PET-OMat-S (machine-learned potential) run on FeCoNi2 (space group P4/mmm) finished: formation enthalpy = -0.1 eV/atom
rVV10 run on ZnCdC2N4 (space group P-3m1), 3 + 3 superlattice (remark: doubtful) finished: direction-averaged hole mass mh (harmonic mean) = 0.748 m0
GGA-PBEsol run on TaMn2B (space group #63) finished: volume = 11 A^3/atom
HSE run on ordered In0.25Al0.5Ga0.25P0.5Sb0.5 (space group #1) finished: formation enthalpy = -0.4 eV/atom
r²SCAN run on Nb2S (space group #129) finished: electronic DOS in a window of about ±0.4 eV centered on the Fermi energy = 0.545 states/eV per atom
GGA-PBEsol run on AgLaPdPtAl2 (space group P2/m), 1 + 1 superlattice finished: calculated VBM–CBM gap = 0.0 eV
PBEsol+D3 run on Po2Bi2S, sheet, two layers, parallel, Po over Bi finished: conduction band minimum below the vacuum level = 4.4 eV
GGA-PBEsol run on AgAlCl3I (space group #1) (remark: doubtful) finished: direction-averaged hole mass mh (harmonic mean) = 1.871 m0
r²SCAN run on AgAuIn2 (space group #14), 2 + 2 superlattice finished: mean bond length at the Au site for 8-fold coordination = 2.887 angstrom, mean bond length at the Ag site for 8-fold coordination = 2.908 angstrom
PBEsol+D3(BJ) run on AgGa3AsPSe2 (space group Pmm2), 1 + 1 superlattice (remark: doubtful: it includes the strain energy of another functional's geometry) finished: formation enthalpy = -0.3 eV/atom
DFT-LDA run on Sc3Pt2 (space group #164) finished: calculated VBM–CBM gap = 0.0 eV
GGA-PBEsol run on AlB2-type CrB2 (space group #191) finished: lattice constant a = 2.959 angstrom, calculated density = 5.522 g cm⁻³, mean nearest-neighbour distance = 1.888 angstrom, mean bond length at the Cr site for 12-fold coordination = 2.247 angstrom [experimental value: a = 2.969 Å (hexagonal), density = 5.15 g/cm³]
GGA-PBEsol run on NbCoNi4 (space group #216) finished: volume = 12 A^3/atom
DFT-LDA run on Hf2WAl2Ga (space group #12) finished: calculated VBM–CBM gap = 0.0 eV
SevenNet-0 (machine-learned potential) run on Ta3Nb3Zn2 (space group R32), 1 + 1 superlattice finished: elastic Debye temperature θD = 225.8 K
rev-vdW-DF2 run on SrAu2Sn2 (space group P4/nmm) finished: electronic DOS in a window of about ±0.4 eV centered on the Fermi energy = 0.425 states/eV per atom
r²SCAN run on BaZn2Bi2 (space group #139) finished: formation enthalpy = -0.5 eV/atom
r²SCAN run on Cu3Ag3In2 (space group #166), 2 + 2 superlattice finished: volume = 16 A^3/atom
HSE run on LiIr2Si (space group #225) finished: bulk elastic modulus = 262 GPa
r²SCAN run on GeSeS (space group #115), 2 + 2 superlattice finished: direction-averaged hole mass mh (harmonic mean) = 0.753 m0, 50th-percentile optical transition energy = 5.599 eV
r2SCAN+D3(BJ) run on TaSeS (space group R3m), 1 + 1 superlattice finished: electronic DOS in a window of about ±0.4 eV centered on the Fermi energy = 0.622 states/eV per atom
PET-OMAD-S (machine-learned potential) run on MgHf2In (space group #123) finished: volume = 21 A^3/atom
MACE-MPA-0 (machine-learned potential) run on Ti3V3MoFe (space group R3), 1 + 1 superlattice finished: elastic Debye temperature θD = 257.8 K
r2SCAN+rVV10 run on ordered SnCdSe0.5S0.5Te (space group #6) finished: electronic DOS in a window of about ±0.4 eV centered on the Fermi energy = 0.165 states/eV per atom
r²SCAN run on Sr3CaCuAgSb2 (space group #25), 1 + 1 superlattice finished: volume = 30 A^3/atom
DFT-LDA run on MnFeCo2Ge2 (space group #26), 1 + 1 superlattice finished: magnetic moment = 1.1 μB/atom
HSE run on tetragonal Mo2B finished: electronic DOS in a window of about ±0.4 eV centered on the Fermi energy = 0.481 states/eV per atom
PET-OMat-S (machine-learned potential) run on HfZr3Ti3In (space group P-6m2), 1 + 1 superlattice finished: elastic stiffness constant C44 = 25.99 GPa, highest Γ-point phonon frequency of the simulation cell = 194.2 cm-1, Hill-averaged Poisson ratio = 0.362, isotropic aggregate VP = 4.276 km s⁻¹, polycrystalline shear wave velocity = 1.988 km s⁻¹, elastic Debye temperature θD = 242.3 K
r²SCAN run on BaLiAgGa (space group P21/m), 2 + 2 superlattice finished: formation enthalpy = -0.3 eV/atom
GGA-PBEsol run on ordered Cs0.5Rb0.5CdSb (space group #99) finished: elastic stiffness constant C33 = 25.27 GPa, elastic stiffness constant C44 = 6.60 GPa, highest Γ-point phonon frequency of the simulation cell = 139.7 cm-1, Hill-averaged Poisson ratio = 0.276, isotropic aggregate VP = 2.463 km s⁻¹, polycrystalline shear wave velocity = 1.370 km s⁻¹
MACE-MPA-0 (machine-learned potential) run on ordered Pd2AgZn0.5Hg0.5 (space group #123), 1 + 1 superlattice finished: volume = 17 A^3/atom
rMS-RPBEl run on VFeNiPt (space group #123), 1 + 1 superlattice (remark: doubtful) finished: electronic DOS in a window of about ±0.4 eV centered on the Fermi energy = 0.652 states/eV per atom, spin polarisation near the Fermi level = -77.06 %, highest spin magnetic moment among all atomic sites = 2.571 Bohr magnetons